Task: estimate the DFT-PBEsol result for Ga2Al2Te3SSe2 (space group P1).
Answer: ΔEf -0.50 eV atom⁻¹

Q: What does r²SCAN+SOC give for BaLaAuS3 (space group Cmcm) (remark: doubtful: it includes the strain energy of another functional's geometry)?
A: The ΔEf is -1.90 eV atom⁻¹.

Task: estimate the MACE-MPA-0 (machine-learned potential) result for Ca2ScC3 (space group Immm).
Answer: ΔEf 0.16 eV atom⁻¹

Q: What does DFT-PBEsol give for HfTiSi2 (space group Amm2)?
A: The ΔEf is -0.85 eV atom⁻¹.

Task: estimate the rVV10 result for CaPb2Cl6 (space group C2/m).
Answer: ΔEf -1.78 eV atom⁻¹

Task: estimate the DFT (LDA) result for Ru2CuAg (space group Pmmm).
Answer: ΔEf 0.55 eV atom⁻¹

Q: What does hybrid DFT (HSE06) give for BaZn2AlGe (space group Imm2) (remark: doubtful: it includes the strain energy of another functional's geometry)?
A: The ΔEf is -0.36 eV atom⁻¹.

Task: estimate the SevenNet-l3i5 (machine-learned potential) result for Pd5Hf (space group Cmmm).
Answer: ΔEf -0.63 eV atom⁻¹

Q: What does hybrid DFT (HSE06) give for Zr2V2W3 (space group R-3m)?
A: The ΔEf is 0.14 eV atom⁻¹.

Task: estimate the DFT (r2SCAN) result for AgCuHgSnTe4 (space group I-4).
Answer: ΔEf -0.19 eV atom⁻¹

Task: estimate the DFT (r2SCAN) result for Sn5Si3 (space group Amm2).
Answer: ΔEf 0.15 eV atom⁻¹

Q: What does DFT-PBEsol give for CaAsH (space group P2_1/m)?
A: The ΔEf is -0.70 eV atom⁻¹.

Task: estimate the PET-OMAD-S (machine-learned potential) result for TaWSi2C4 (space group P3m1).
Answer: ΔEf 0.14 eV atom⁻¹

Q: What does mBEEF give for CaIn3Pd4 (space group Im-3m)?
A: The ΔEf is -0.63 eV atom⁻¹.

Task: estimate the PET-OMAD-S (machine-learned potential) result for Ba2NCl (space group R-3m).
Answer: ΔEf -1.39 eV atom⁻¹

Q: What does DFT (LDA) give for Sc4Ti4SiGe3 (space group I4mm) (remark: doubtful: it includes the strain energy of another functional's geometry)?
A: The ΔEf is -0.76 eV atom⁻¹.

Q: What does DFT (r2SCAN) give for ZrAgPdAl (space group F-43m)?
A: The ΔEf is -0.52 eV atom⁻¹.

Task: estimate the DFT (r2SCAN) result for PbGe7 (space group R3).
Answer: ΔEf 0.22 eV atom⁻¹

Task: estimate the DFT (r2SCAN) result for InGaO2 (space group C2/c).
Answer: ΔEf -1.44 eV atom⁻¹

Q: What does DFT (r2SCAN) give for In3AlSbPAs2 (space group Cm)?
A: The ΔEf is -0.36 eV atom⁻¹.

Task: estimate the hybrid DFT (HSE06) result for CaF2-type NiSi2.
Answer: ΔEf -0.35 eV atom⁻¹
Experiment gives it a formation enthalpy of -86.5 kJ/mol (298 K).

Task: estimate the DFT-PBEsol result for CdBe4Te5 (space group I-4m2).
Answer: ΔEf -0.32 eV atom⁻¹

Q: What does DFT (r2SCAN) give for K4PdPtS4 (space group Cm)?
A: The ΔEf is -1.10 eV atom⁻¹.

Task: estimate the RPA@r²SCAN result for LiCa2NS (space group P4/mmm).
Answer: ΔEf -1.39 eV atom⁻¹